Calculated properties

When hexagonal Y3CoAl3Si2 in No. 189 is calculated with DFT-LDA (remark: doubtful: it includes the strain energy of another functional's geometry), the ΔEf is -0.76 eV per atom. When monoclinic Pb6SSeTe4 in No. 8 (-3% biaxial strain in the (100) plane) is calculated with GFN1-xTB (tight binding), the atomic volume is 28.0 Å³/atom. We ran HISS on CaNiSi2 in R-3m and found that its D(E) averaged from about 0.2 eV below to about 0.2 eV above EF is 0.217 states/eV per atom, its mean Fermi velocity ⟨vF⟩ is 8.755 10⁵ m/s, its relative total energy (Cmcm phase taken as zero) is -25.30 meV/atom, its VRH Poisson's ratio is 0.253, its longitudinal sound speed in the polycrystalline material is 6.673 km/s and its polycrystalline transverse sound velocity is 3.837 km/s. We ran PET-MAD-S 1.6 (machine-learned potential) on Nb2AlSn3 in Fdd2 and found that its ΔEf is -0.05 eV per atom.